Relaxed structures from a DFT study of an O vacancy near the interface of GeO2 on Ge(001)

They can include metastable forms and reference structures, such as a clean host or a free molecule. Learned potentials proposed many of the starting structures, and made any amorphous part.

A periodic cell (Ge124H6O62, charge -2), relaxed in HSE06:
192
Lattice="11.3532 0 0 0 11.3532 0 0.4811 -0.3806 28.5721" pbc="T T T"
O 8.124 2.038 0.021
H 4.233 9.341 0.074
O 4.974 4.832 0.157
O 5.753 0.609 0.551
O 8.553 8.243 0.826
O 3.113 2.838 0.864
H 11.118 5.441 1.032
Ge 7.159 1.362 1.339
Ge 1.981 7.44 1.343
Ge 9.729 9.489 1.349
Ge 1.941 1.649 1.478
Ge 4.234 4.031 1.548
Ge 3.807 9.181 1.517
Ge 10.15 4.384 1.569
Ge 7.426 7.122 1.675
Ge 0.15 8.409 2.694
Ge 3.014 11.187 2.748
Ge 8.553 11.19 2.678
Ge 0.141 2.753 2.771
Ge 2.903 5.639 2.779
Ge 5.871 2.786 2.853
Ge 5.697 8.363 2.861
Ge 8.707 5.613 3.057
Ge 10.028 1.268 4.1
Ge 4.453 1.258 4.187
Ge 1.513 4.195 4.212
Ge 1.478 9.89 4.171
Ge 7.145 9.856 4.194
Ge 7.22 4.174 4.327
Ge 4.364 6.917 4.285
Ge 10.181 7.058 4.296
Ge 2.982 2.726 5.548
Ge 8.672 2.696 5.605
Ge 2.927 8.433 5.577
Ge 8.64 8.461 5.591
Ge 11.424 11.264 5.605
Ge 0.167 5.587 5.698
Ge 5.776 5.553 5.72
Ge 5.817 11.256 5.678
Ge 1.533 1.333 6.979
Ge 10.065 4.142 7.035
Ge 7.238 7.023 7.022
Ge 4.359 9.822 7.024
Ge 7.252 1.317 7.06
Ge 4.359 4.104 7.067
Ge 1.583 7.016 7.065
Ge 10.034 9.852 7.055
Ge 2.944 -0.091 8.407
Ge 0.141 2.735 8.436
Ge 8.631 5.572 8.421
Ge 5.808 8.424 8.437
Ge 11.475 8.412 8.442
Ge 8.643 -0.092 8.489
Ge 5.811 2.717 8.46
Ge 2.976 5.573 8.467
Ge 4.366 1.305 9.848
Ge 10.044 6.985 9.841
Ge 1.557 9.833 9.837
Ge 10.079 1.331 9.874
Ge 1.539 4.156 9.864
Ge 7.226 4.16 9.853
Ge 4.429 6.977 9.859
Ge 7.201 9.847 9.882
Ge 3.012 8.422 11.232
Ge 5.762 -0.096 11.287
Ge 11.497 -0.114 11.25
Ge 2.983 2.749 11.268
Ge 8.643 2.755 11.271
Ge 5.826 5.556 11.291
Ge 11.439 5.55 11.252
Ge 8.636 8.412 11.259
Ge 1.579 1.291 12.646
Ge 1.556 6.984 12.562
Ge 7.178 1.363 12.669
Ge 4.409 4.142 12.722
Ge 10.038 4.15 12.73
Ge 7.24 6.986 12.687
Ge 4.397 9.816 12.73
Ge 10.069 9.834 12.659
Ge 8.591 -0.09 14.015
Ge 11.485 2.654 14.046
Ge 2.943 5.608 14.017
Ge 11.565 8.411 13.988
Ge 2.94 -0.122 14.116
Ge 8.646 5.623 14.149
Ge 5.84 8.384 14.126
Ge 5.814 2.744 14.204
Ge 1.543 4.119 15.377
Ge 10.188 7.038 15.447
Ge 10.031 1.255 15.466
Ge 4.172 7.171 15.466
Ge 1.541 9.791 15.522
Ge 7.332 9.786 15.511
Ge 4.432 1.171 15.564
Ge 7.189 4.278 15.63
Ge 10.959 10.717 16.73
Ge 3.132 2.877 16.76
Ge 8.928 2.99 16.804
Ge 11.361 5.361 16.771
Ge 5.33 5.497 16.786
Ge 9.233 8.833 16.809
Ge 5.859 11.062 16.939
O 4.459 3.992 17.046
Ge 2.573 8.214 17.088
O 10.092 4.218 17.26
H 6.693 0.646 17.823
H 0.651 5.842 18.055
Ge 4.256 9.724 18.241
O 11.428 -0.027 18.33
O 2.388 2.514 18.334
O 8.528 2.281 18.385
O 5.421 6.19 18.409
O 8.816 8.18 18.363
O 3.863 -0.155 19.195
O 5.025 8.726 19.542
O 11.274 7.127 19.601
O 7.14 4.291 19.711
Ge 4.622 7.047 19.711
O 1.608 9.399 19.733
O 4.238 3.942 19.833
Ge 11.554 10.468 19.849
Ge 8.471 3.161 19.883
O 2.884 6.834 19.876
Ge 2.793 2.987 19.958
Ge 9.522 7.885 20.067
O 9.97 3.979 20.195
Ge 1.4 7.727 20.226
O 10.149 9.63 20.33
O 1.474 3.926 20.603
Ge 5.672 4.492 20.639
Ge 4.057 0.258 20.857
O 0.671 0.378 20.968
O 3.102 1.696 21.086
O 5.379 6.167 21.053
O 8.126 2.038 21.174
O 5.714 0.671 21.285
Ge 11.261 3.879 21.352
O 3.581 10.305 21.913
Ge 6.617 1.953 22.042
O 1.276 7.776 21.992
O 5.884 3.536 22.089
O 10.97 2.527 22.4
O 11.128 5.265 22.378
Ge 11.559 0.898 22.539
O 5.654 8.409 22.641
Ge 0.448 6.703 23.053
O 10.348 -0.162 23.182
Ge 4.442 9.558 23.215
O 1.504 0.935 23.72
O 6.978 1.604 23.704
O 3.449 2.983 23.769
O 7.644 6.387 23.819
Ge 6.083 7.199 23.843
O 10.392 7.463 23.792
O 4.639 6.201 24.134
H 3.838 3.773 24.154
O 3.268 8.709 24.197
O 5.103 10.856 24.173
O 1.679 6.297 24.253
O 8.019 10.458 24.487
Ge 6.64 0.163 24.603
Ge 2.138 2.262 24.644
Ge 9.17 6.652 24.733
Ge 3.19 7.049 24.721
Ge 9.643 -0.254 24.771
O 0.899 3.458 24.917
O 6.074 8.291 25.224
O 9.952 5.176 25.26
H 9.647 1.065 25.52
O 10.392 9.812 25.675
Ge 11.239 4.287 26.041
O 2.779 1.583 26.122
O 8.695 7.573 26.151
O 6.519 0.658 26.28
O 3.126 6.902 26.469
O 1.653 10.238 26.486
Ge 7.065 8.011 26.609
O 10.41 3.005 26.909
Ge 11.499 9.488 26.945
O 11.786 7.775 27.032
Ge 2.655 0.162 27.095
O 0.908 5.127 27.198
O 6.336 6.61 27.339
O 4.215 10.784 27.389
Ge 1.716 6.669 27.501
Ge 5.946 10.955 27.528
O 6.883 9.457 27.565
O 8.068 4.325 27.703
Ge 9.326 3.231 28.269
Ge 6.912 5.406 28.472
O 10.813 9.954 28.488
O 1.804 0.59 28.556

A periodic cell (Ge248H12O125), relaxed in HSE06:
385
Lattice="11.3532 11.3532 0 -11.3532 11.3532 0 0.4811 -0.3806 28.5721" pbc="T T T"
H -7.025 9.311 0.062
H 4.327 9.302 0.065
O -6.343 16.187 0.139
O 5.004 16.194 0.141
O -5.543 11.899 0.564
O 5.801 11.894 0.576
O -2.771 8.24 0.811
O -8.197 14.183 0.846
O 3.156 14.182 0.849
O -2.778 19.594 0.813
H -0.195 5.437 1.022
H -0.191 16.793 1.033
Ge 2.022 7.419 1.289
Ge -1.585 9.473 1.333
Ge -4.151 12.71 1.317
Ge 7.196 12.711 1.319
Ge 2.024 18.778 1.287
Ge -1.591 20.829 1.327
Ge -9.385 13.004 1.448
Ge -1.17 4.371 1.528
Ge -7.495 9.17 1.493
Ge 3.856 9.165 1.496
Ge 1.966 13.004 1.453
Ge -7.079 15.381 1.527
Ge 4.271 15.383 1.528
Ge -1.167 15.724 1.532
Ge -3.899 7.118 1.657
Ge -3.9 18.468 1.663
Ge 0.194 8.381 2.672
Ge -8.306 11.175 2.717
Ge -2.749 11.194 2.66
Ge 3.046 11.172 2.719
Ge 8.601 11.195 2.66
Ge 0.193 19.74 2.666
Ge 0.169 2.75 2.753
Ge 2.934 5.635 2.761
Ge -5.449 14.128 2.836
Ge 0.169 14.103 2.758
Ge 5.901 14.13 2.838
Ge 2.932 16.992 2.76
Ge -5.619 8.361 2.86
Ge 5.732 8.358 2.863
Ge -2.618 5.591 3.026
Ge -2.616 16.943 3.03
Ge -1.285 12.614 4.093
Ge 10.068 12.615 4.089
Ge 1.539 4.192 4.194
Ge -9.837 9.875 4.152
Ge -4.17 9.865 4.173
Ge 1.515 9.873 4.155
Ge 7.182 9.865 4.175
Ge -6.867 12.6 4.167
Ge 4.484 12.601 4.168
Ge 1.539 15.548 4.196
Ge -4.1 4.16 4.314
Ge 4.394 6.909 4.28
Ge -1.143 7.033 4.274
Ge -4.1 15.512 4.315
Ge 4.395 18.265 4.276
Ge -1.141 18.39 4.273
Ge -8.339 14.077 5.535
Ge 3.014 14.079 5.537
Ge -2.645 2.686 5.604
Ge -8.395 8.422 5.585
Ge 2.957 8.42 5.588
Ge -2.683 8.455 5.571
Ge 0.106 11.252 5.598
Ge -2.645 14.039 5.607
Ge -2.682 19.808 5.572
Ge 0.106 22.607 5.595
Ge 0.197 5.577 5.696
Ge -5.502 11.25 5.671
Ge 5.849 11.251 5.672
Ge -5.543 16.896 5.711
Ge 0.197 16.933 5.696
Ge 5.811 16.898 5.709
Ge -1.255 4.132 7.037
Ge -4.086 7.022 7.011
Ge -6.956 9.817 7.023
Ge -1.297 9.844 7.044
Ge 4.396 9.817 7.024
Ge 10.059 9.847 7.043
Ge -9.789 12.684 6.967
Ge 1.564 12.685 6.968
Ge -1.253 15.487 7.037
Ge -4.086 18.375 7.011
Ge 1.603 7.002 7.079
Ge -4.069 12.66 7.062
Ge 7.285 12.662 7.061
Ge -6.963 15.454 7.064
Ge 4.392 15.457 7.063
Ge 1.605 18.358 7.078
Ge 0.177 2.726 8.449
Ge -2.687 5.582 8.416
Ge -5.514 8.412 8.448
Ge 5.84 8.413 8.447
Ge -8.381 11.261 8.399
Ge 2.97 11.262 8.4
Ge 0.179 14.08 8.45
Ge -2.687 16.934 8.416
Ge 0.137 19.766 8.449
Ge 3.006 5.559 8.489
Ge 0.133 8.409 8.45
Ge -2.68 11.249 8.503
Ge 8.675 11.252 8.502
Ge -5.512 14.064 8.465
Ge 5.844 14.069 8.464
Ge 3.007 16.915 8.488
Ge -4.1 4.183 9.841
Ge -9.773 9.837 9.83
Ge 1.576 9.836 9.828
Ge -6.968 12.653 9.847
Ge 4.388 12.656 9.842
Ge -4.099 15.529 9.837
Ge -1.233 1.319 9.891
Ge 1.573 4.138 9.897
Ge -6.91 6.988 9.885
Ge -1.284 6.977 9.866
Ge 4.446 6.984 9.882
Ge -4.12 9.826 9.9
Ge 7.235 9.829 9.898
Ge -1.231 12.669 9.888
Ge 1.576 15.493 9.896
Ge -1.283 18.334 9.861
Ge -2.659 2.797 11.248
Ge -2.659 14.139 11.246
Ge 0.193 -0.128 11.283
Ge 3.009 2.716 11.311
Ge 5.845 5.547 11.3
Ge 0.14 5.568 11.29
Ge -8.344 8.441 11.263
Ge -2.696 8.39 11.306
Ge 3.009 8.439 11.253
Ge 8.66 8.393 11.303
Ge -5.587 11.238 11.286
Ge 0.19 11.222 11.286
Ge 5.772 11.247 11.281
Ge 3.015 14.07 11.309
Ge 0.14 16.925 11.283
Ge 5.839 16.904 11.305
Ge 1.596 7.005 12.638
Ge -4.156 12.74 12.571
Ge 7.194 12.759 12.571
Ge 1.585 18.365 12.641
Ge 1.618 1.257 12.725
Ge 4.419 4.148 12.736
Ge -1.256 4.165 12.748
Ge -4.131 6.977 12.731
Ge 7.236 6.966 12.723
Ge -1.224 9.796 12.69
Ge 10.13 9.804 12.685
Ge 1.629 12.602 12.717
Ge -1.251 15.511 12.732
Ge 4.415 15.504 12.743
Ge -6.988 9.843 12.774
Ge 4.372 9.841 12.753
Ge -2.739 11.306 13.887
Ge 8.629 11.332 13.871
Ge 0.216 2.693 14.094
Ge 2.976 5.61 14.097
Ge 0.24 8.377 14.129
Ge 5.774 8.374 14.125
Ge 0.22 14.039 14.073
Ge -5.512 14.059 14.136
Ge 2.955 16.959 14.096
Ge 0.229 19.74 14.134
Ge -2.688 5.607 14.157
Ge -5.592 8.372 14.156
Ge 5.844 14.074 14.151
Ge -2.674 16.943 14.153
Ge -8.379 11.245 14.291
Ge 2.993 11.235 14.279
Ge -4.068 9.87 15.324
Ge 7.306 9.869 15.27
Ge -1.281 12.59 15.346
Ge 10.046 12.619 15.373
Ge 1.623 4.137 15.499
Ge -1.187 6.974 15.548
Ge -4.095 15.497 15.536
Ge 1.612 15.472 15.498
Ge -4.115 4.185 15.561
Ge 4.291 7.038 15.621
Ge -1.179 18.311 15.553
Ge 4.239 18.395 15.632
Ge 1.566 9.766 15.725
Ge -6.848 12.628 15.659
Ge 4.517 12.615 15.657
Ge 1.52 21.151 15.739
Ge 9.152 8.944 16.526
Ge -2.196 8.956 16.557
Ge -0.454 10.768 16.713
Ge 10.838 10.781 16.738
Ge -2.433 2.899 16.777
Ge -2.42 14.2 16.751
Ge 3.355 3.081 16.921
Ge -0.018 5.279 16.884
Ge 5.69 5.475 16.86
Ge -5.38 11.11 16.92
Ge 6.044 11.124 16.884
Ge 3.326 14.391 16.921
Ge -0.032 16.598 16.897
Ge 5.619 16.83 16.884
O -1.266 4.102 17.286
Ge 2.968 8.396 17.295
O -1.309 15.445 17.274
Ge 2.864 19.734 17.296
O 4.526 4.289 17.493
O 4.494 15.6 17.503
H 6.941 11.974 17.782
H -4.5 11.941 17.854
O 8.379 8.828 18.115
H 0.567 5.641 18.229
O -4.99 6.428 18.189
O 6.502 6.382 18.158
O -2.931 8.802 18.169
O -0.486 11.493 18.343
O -2.86 13.443 18.295
O 8.433 13.542 18.325
H 0.534 16.903 18.263
O 2.608 2.554 18.431
Ge -6.726 9.707 18.411
Ge 4.757 9.701 18.393
O 10.656 11.464 18.378
O 2.531 13.835 18.401
O 1.933 18.72 18.495
O 2.093 7.417 18.563
O -0.673 7.484 19.35
O -7.443 11.073 19.28
O 4.032 11.056 19.271
O -0.882 18.698 19.382
O -4.538 15.197 19.524
O -5.865 8.734 19.623
O 5.59 8.685 19.595
O 6.812 15.317 19.607
O 0.895 20.954 19.551
Ge -5 7.227 19.744
Ge 6.623 7.268 19.671
Ge -2.149 8.395 19.665
O 1.125 9.698 19.688
Ge 0.774 19.231 19.727
Ge -2.393 19.613 19.674
Ge 0.967 7.968 19.794
Ge -3.048 14.299 19.791
Ge 8.294 14.395 19.829
Ge 10.91 10.668 19.904
Ge -0.238 10.77 19.898
Ge 2.726 3.079 20.086
O -1.62 3.961 20.138
Ge 2.653 14.314 20.071
O -1.658 15.273 20.158
O 3.98 4.279 20.314
O 3.905 15.501 20.272
O -3.4 7.484 20.441
O 1.234 3.867 20.497
O 9.552 9.716 20.506
O -1.618 9.849 20.483
O 1.179 15.105 20.529
Ge -5.69 15.811 20.699
Ge 5.546 15.778 20.736
O -5.706 6.151 20.943
O 6.025 6.158 20.924
Ge -7.377 11.627 20.918
Ge 4.033 11.578 20.918
O 0.171 0.516 20.977
O 0.218 12.032 20.97
O 2.936 12.913 21.06
O -8.417 13.011 21.07
O -3.277 13.209 21.129
O 8.074 13.298 21.165
Ge -0.315 3.885 21.289
O -5.742 12.083 21.316
Ge -0.364 15.192 21.322
O 5.65 12.06 21.354
O 1.155 18.863 21.391
O 1.24 7.534 21.461
O 3.557 10.234 21.905
O -7.847 10.293 21.923
O -0.453 5.372 22.145
Ge -4.736 13.269 22.089
Ge 6.613 13.285 22.122
O -0.484 16.705 22.136
O -5.362 14.901 22.154
O 5.908 14.884 22.19
O -0.575 2.671 22.494
Ge -0.061 1.019 22.623
O -5.681 8.431 22.578
O 5.713 8.409 22.586
O -0.646 14.027 22.576
Ge -0.05 12.396 22.652
Ge 0.401 18.051 22.75
Ge 0.424 6.71 22.78
Ge -6.93 9.524 23.182
Ge 4.459 9.498 23.192
O -1.187 11.256 23.257
O 10.095 11.327 23.279
O 3.41 2.888 23.649
O -0.911 7.534 23.603
O 3.424 14.24 23.648
O -0.92 18.881 23.589
O 1.346 0.965 23.654
O -3.661 6.426 23.682
O 1.354 12.344 23.683
O -4.353 12.885 23.726
O -3.634 17.78 23.678
Ge -5.247 7.182 23.75
Ge 6.122 7.157 23.761
O 7.008 12.895 23.755
O 1.709 17.632 23.828
O 4.672 6.139 23.936
O 1.713 6.271 23.877
O 4.661 17.512 23.942
H 3.934 14.951 24.047
H 3.919 3.58 24.081
O -8.121 8.64 24.098
O 3.263 8.622 24.108
O -6.295 10.828 24.15
O 5.07 10.818 24.153
Ge 3.195 6.936 24.541
Ge 3.176 18.304 24.523
Ge 2.101 2.233 24.586
Ge -2.129 6.708 24.585
O -3.405 10.376 24.589
O 7.943 10.381 24.64
Ge -4.765 11.466 24.638
Ge 2.124 13.608 24.607
Ge -2.114 18.065 24.602
Ge 6.586 11.475 24.66
O 0.947 3.502 24.877
Ge -1.798 11.053 24.884
Ge 9.548 11.071 24.918
O 0.979 14.886 24.891
O -1.327 5.241 25.105
O -1.312 16.603 25.124
O -5.323 8.22 25.165
O 6.032 8.197 25.172
O -0.918 9.763 25.634
O 10.472 9.773 25.602
H -1.811 12.337 25.688
H 9.541 12.329 25.761
Ge -0.131 4.301 25.969
O -2.641 7.599 26.01
O -8.569 12.878 26.025
O 2.808 12.9 26.044
Ge -0.119 15.656 25.985
O -2.633 18.968 26.015
O 3.059 18.054 26.248
O 3.089 6.689 26.268
O -4.905 12.021 26.287
O 6.419 12.032 26.306
Ge -4.27 7.998 26.519
Ge 7.087 8.001 26.528
O -9.657 10.205 26.485
O 1.673 10.246 26.455
O -0.99 3.017 26.8
O -0.98 14.365 26.8
O 0.502 7.752 26.933
Ge 0.189 9.457 26.913
O 0.474 19.095 26.948
Ge 0.186 20.804 26.912
Ge -8.69 11.512 27.08
Ge 2.659 11.523 27.083
O 0.851 5.11 27.177
O 0.852 16.462 27.202
O -4.968 6.606 27.29
O 6.4 6.603 27.296
Ge 1.748 6.612 27.418
O -7.144 10.787 27.443
Ge 1.742 17.973 27.421
O -4.458 9.444 27.476
O 6.887 9.448 27.479
O 4.194 10.774 27.452
Ge -5.407 10.931 27.541
Ge 5.93 10.93 27.553
O -3.253 4.343 27.675
O -3.244 15.693 27.677
Ge -2.007 3.229 28.219
Ge -1.997 14.579 28.219
Ge -4.413 5.415 28.444
Ge -4.405 16.761 28.449
O -0.518 21.268 28.445
O -0.491 9.909 28.46
O -9.552 12.002 28.514
O 1.796 12.004 28.518
O -2.734 13.012 28.553
O 8.607 13.016 28.552
